Calculated properties

LiClF2 [C2/m, no. 12]; DFT-PBEsol (remark: without LO-TO splitting); highest Γ-point phonon frequency 486 cm^-1